Computed values

At the r2SCAN+rVV10 level, the reaction W-O + HBr → W-Br + H-O of one molecule with one W-O bond in amorphous WO3 (at one 1.7 Å bond picked for a low transition state, with the attacked W bonded to 5 O, and the leaving O to 1 W, before the molecule comes) (remark: a learned potential made the glass; its cells are open ones, with large voids) shows a net charge on the attacked W by Bader partitioning of 2.98 e and a q_Bader(leaving O) of -0.80 e.